Calculated properties

## NbW$_{2}$B$_{6}$ (space group R-3m)
optB88-vdW results
remark: doubtful: the cell and its end members may not have kept one structure
enthalpy of mixing ΔH$_{mix}$ from the P6/mmm end members NbB$_{2}$ and WB$_{2}$: -16.92 meV atom⁻¹